Computed values

HSE06 predicts that an In atom (bonded to 4 O at 2.09 to 2.15 Å and 1 F at 2.10 Å; bonded to the added F; 0.8 Å into the amorphous InGaZnO4 from the interface) at an O vacancy with added 2 F (charge 0; 1.3 Å into the amorphous InGaZnO4 from the interface) in a stack of a-SiO$_{2}$/a-InGaZnO$_{4}$ stack (remark: one small model of the interface) has a ground-state IAO charge of In of 1.32 e. HSE06 gives an In atom (bonded to 6 O at 2.05 to 2.38 Å; 5.5 Å into the amorphous InGaZnO4 from the interface) in a stack of a-HfO$_{2}$/a-InGaZnO$_{4}$ stack (remark: one small model of the interface) a ground-state IAO charge of In of 1.21 e. HSE06 gives an In atom (bonded to 6 O at 2.16 to 2.29 Å; 1.8 Å into the amorphous In3GaZn2O8 from the interface) in a stack of amorphous HfO2 on amorphous In3GaZn2O8 (remark: one small model of the interface) a ground-state IAO charge of In of 1.17 e. HSE06 predicts that an In atom (bonded to 6 O at 2.03 to 2.48 Å; 3.9 Å from the defect's centre; 3.6 Å into the amorphous InGa3Zn2O8 from the interface) at C on O's site with added H (charge +3; 0.7 Å into the amorphous InGa3Zn2O8 from the interface) in a stack of a-HfO$_{2}$/a-InGa$_{3}$Zn$_{2}$O$_{8}$ stack (remark: one small model of the interface; includes a wider rearrangement of the stack; atoms move off their sites; a lower structure may be missing) has a ground-state IAO charge of In of 1.21 e. HSE06 predicts that an In atom (bonded to 3 As at 2.67 to 2.72 Å and 1 In at 3.08 Å; 2.2 Å from the defect's centre; 6.1 Å into the In0.5Ga0.5As from the interface) at an As vacancy (charge +1; 4.8 Å into the In0.5Ga0.5As from the interface) in a stack of Al$_{2}$O$_{3}$/In$_{0.5}$Ga$_{0.5}$As(001) with the substrate ending in a cation plane (remark: one small model of the interface; the alloy is an ordered stand-in) has a ground-state IAO charge of In of 0.14 e.